Simulation summary

[r²SCAN] As₂Sn₂Sr(112̄0) surface (R3̄m), 8.4 Å slab: mean NN distance = 2.760 Å, film thickness measured between the outermost atomic centers = 6.388 Å, min. internuclear distance = 2.650 Å
[r²SCAN+rVV10+SOC] Cl₆KRb₂Rh(112̄0) surface (P3̄m1), 10.5 Å slab: valence band maximum below the vacuum level = 5.9 eV